DFT results

According to CCSD(T)//ωB97X-D3(BJ), dissociative electron ionisation of an isolated SiCl3(OSiH3) molecule into SiCl2(OSiH3)⁺, atomic chlorine and 2 outgoing electrons (remark: not checked against measurements) has a 0 K thermochemical limit for the reaction of 12.08 eV. At the ωB97M-V//ωB97X-D3(BJ) level, dissociative electron ionisation of an isolated TeO2F2 molecule into TeOF2⁺, atomic oxygen and 2 outgoing electrons (remark: not checked against measurements; unsure, as CCSD(T) disagrees) shows a 0 K thermochemical limit for the reaction of 12.72 eV. At the ωB97M-V//ωB97X-D3(BJ) level, the gas-phase EI fragmentation pathway BCl(OH2) + e⁻ → [BCl]⁺ + H2O + 2e⁻ (remark: not checked against measurements) shows a 0 K thermochemical limit for the reaction of 10.04 eV. At the ωB97M-V//ωB97X-D3(BJ) level, the gas-phase dissociative electron attachment e⁻ + Rh(C4H6) → Rh⁻ + 1,3-C4H6 (ligand: butadiene) (remark: not checked against measurements; an atom's spin-orbit lowering may be too small) shows a 0 K thermochemical limit for the reaction of 1.09 eV. According to B2GP-PLYP-D3(BJ)//ωB97X-D3(BJ), gas-phase negative ion formation via e⁻ + TiCl2(NH3) → TiCl(NH3)⁻ + Cl (remark: not checked against measurements) has a 0 K thermochemical limit for the reaction of 4.57 eV. According to PBE0-D3(BJ)//ωB97X-D3(BJ), the gas-phase dissociative ionization e⁻ + YCl3(NCMe) → YCl3⁺ + MeCN + 2 e⁻ (NCMe: acetonitrile) (remark: not checked against measurements) has a 0 K thermochemical limit for the reaction of 11.74 eV. At the PBE0-D3(BJ)//ωB97X-D3(BJ) level, the gas-phase ion-pair formation e⁻ + ZnMe(nPr) → ZnMe⁻ + nPr⁺ (rearranged) + e⁻ (remark: not checked against measurements) shows a 0 K thermochemical limit for the reaction of 9.23 eV. According to r2SCAN-D4//ωB97X-D3(BJ), the EI fragmentation SiO(OH)2 + e⁻ → [OH]⁺ + SiO(OH) + 2e⁻ (gas phase) (remark: not checked against measurements) has a 0 K thermochemical limit for the reaction of 18.18 eV. According to B2GP-PLYP-D3(BJ)//ωB97X-D3(BJ), dissociative electron attachment to gas-phase Co(SiH3)(CO)2 producing Co(CO)2⁻ and SiH3 (remark: not checked against measurements; a ground state's spin is unsure) has a 0 K thermochemical limit for the reaction of 1.48 eV. According to PBE0-D3(BJ)//ωB97X-D3(BJ), the gas-phase dissociative electron attachment e⁻ + HfCp2F2 → HfCpF2⁻ + Cp (remark: not checked against measurements) has a 0 K thermochemical limit for the reaction of 3.44 eV. According to r2SCAN-D4//ωB97X-D3(BJ), the gas-phase electron-impact dissociative ionization Se(OH) + e⁻ → Se⁺ + OH + 2e⁻ (remark: not checked against measurements) has a 0 K thermochemical limit for the reaction of 12.63 eV. According to CCSD(T)//ωB97X-D3(BJ), the gas-phase dissociative ionization e⁻ + SiH2Me2 → SiH2Me⁺ + CH3 + 2 e⁻ (remark: not checked against measurements) has a 0 K thermochemical limit for the reaction of 11.17 eV. At the r2SCAN-D4//ωB97X-D3(BJ) level, the EI fragmentation TiCl4(PH3) + e⁻ → [PH3]⁺ + TiCl4 + 2e⁻ (gas phase) (remark: not checked against measurements) shows a 0 K thermochemical limit for the reaction of 9.83 eV. According to CCSD(T)//ωB97X-D3(BJ), the gas-phase dissociative ionization e⁻ + SbCl2(NHMe) → SbCl(NHMe) + Cl⁺ + 2 e⁻ (remark: not checked against measurements) has a 0 K thermochemical limit for the reaction of 16.40 eV. According to CCSD(T)//ωB97X-D3(BJ), the gas-phase dissociative electron attachment e⁻ + Ru(EtCp) → Ru + EtCp⁻ (remark: not checked against measurements; some of this molecule's thresholds have a large triples correction; an atom's spin-orbit lowering may be too small) has a 0 K thermochemical limit for the reaction of 1.70 eV. According to r2SCAN-D4//ωB97X-D3(BJ), the gas-phase dissociative ionization e⁻ + Ir(iPr-amd)(CO) → Ir(CO)⁺ + iPr-amd + 2 e⁻ (iPr-amd: N,N'-diisopropylacetamidinato) (remark: not checked against measurements) has a 0 K thermochemical limit for the reaction of 12.37 eV. According to B2GP-PLYP-D3(BJ)//ωB97X-D3(BJ), the gas-phase ion-pair formation e⁻ + MeCH=NH → CH3CHN⁺ (rearranged) + H⁻ + e⁻ (parent molecule: ethanimine) (remark: not checked against measurements) has a 0 K thermochemical limit for the reaction of 9.60 eV. According to B2GP-PLYP-D3(BJ)//ωB97X-D3(BJ), the electron-impact fragmentation of CFCl2Br gas into the cation CFClBr⁺ and the atomic anion Cl⁻ (remark: not checked against measurements) has a 0 K thermochemical limit for the reaction of 7.64 eV. According to ωB97M-V//ωB97X-D3(BJ), the gas-phase dissociative ionization e⁻ + SiH2(SMe2) → SiH2⁺ + Me2S + 2 e⁻ (remark: not checked against measurements) has a 0 K thermochemical limit for the reaction of 10.13 eV. According to r2SCAN-D4//ωB97X-D3(BJ), the gas-phase dissociative ionization e⁻ + Mo(iPr)F5 → MoF5 + iPr⁺ + 2 e⁻ (remark: not checked against measurements) has a 0 K thermochemical limit for the reaction of 8.64 eV. According to B2GP-PLYP-D3(BJ)//ωB97X-D3(BJ), the gas-phase dissociative electron attachment e⁻ + HfI(NMe2)2 → Hf(NMe2)2 + I⁻ (remark: not checked against measurements) has a 0 K thermochemical limit for the reaction of 0.92 eV. At the r2SCAN-D4//ωB97X-D3(BJ) level, the gas-phase ion-pair formation e⁻ + PhEt → C8H9⁺ (SMILES C[CH]c1ccccc1) + H⁻ + e⁻ (parent molecule: ethylbenzene) (remark: not checked against measurements) shows a 0 K thermochemical limit for the reaction of 9.60 eV. At the ωB97M-V//ωB97X-D3(BJ) level, the gas-phase dissociative electron attachment e⁻ + HfCp(NMe2)2 → Hf(NMe2)2⁻ + Cp (remark: not checked against measurements) shows a 0 K thermochemical limit for the reaction of 4.26 eV. According to CCSD(T)//ωB97X-D3(BJ), the gas-phase dissociative ionization e⁻ + InH(OEt) → In(OEt) + H⁺ + 2 e⁻ (remark: not checked against measurements) has a 0 K thermochemical limit for the reaction of 14.42 eV. At the PBE0-D3(BJ)//ωB97X-D3(BJ) level, the gas-phase dissociative electron attachment e⁻ + RhMe(CO)4 → Rh(CO)4⁻ + CH3 (remark: not checked against measurements) shows a 0 K thermochemical limit for the reaction of -0.79 eV. According to B2GP-PLYP-D3(BJ)//ωB97X-D3(BJ), the reaction GeHI3(g) + e⁻ → GeHI2(g) + I⁻(g) (remark: not checked against measurements) has a 0 K thermochemical limit for the reaction of -0.35 eV. According to r2SCAN-D4//ωB97X-D3(BJ), the gas-phase dissociative ionization e⁻ + Ru(chd)(CO)3 → Ru(CO)3 + chd⁺ + 2 e⁻ (chd: 1,3-cyclohexadiene) (remark: not checked against measurements) has a 0 K thermochemical limit for the reaction of 10.49 eV. According to r2SCAN-D4//ωB97X-D3(BJ), the dissociative (e,2e) reaction of gas-phase TaOF3 leading to neutral TaF3 and the O⁺ ion (remark: not checked against measurements) has a 0 K thermochemical limit for the reaction of 21.93 eV. According to B2GP-PLYP-D3(BJ)//ωB97X-D3(BJ), the gas-phase dissociative ionization e⁻ + SbS → Sb⁺ + S + 2 e⁻ (remark: not checked against measurements; an atom's spin-orbit lowering may be too small) has a 0 K thermochemical limit for the reaction of 12.19 eV. According to r2SCAN-D4//ωB97X-D3(BJ), the gas-phase EI fragmentation pathway Rh(CO)(NO) + e⁻ → [Rh(CO)]⁺ + NO + 2e⁻ (remark: not checked against measurements) has a 0 K thermochemical limit for the reaction of 10.85 eV. At the PBE0-D3(BJ)//ωB97X-D3(BJ) level, the gas-phase dissociative ionization e⁻ + Ti(NH2)3(NMe2) → Ti(NH2)3 + NMe2⁺ + 2 e⁻ (remark: not checked against measurements; a ground state's spin is unsure; the ion is taken intact, though it has a lower isomer) shows a 0 K thermochemical limit for the reaction of 11.76 eV. At the r2SCAN-D4//ωB97X-D3(BJ) level, the gas-phase ion-pair formation e⁻ + AlH2(SiMe3) → AlH(SiMe3)⁺ + H⁻ + e⁻ (remark: not checked against measurements) shows a 0 K thermochemical limit for the reaction of 8.80 eV.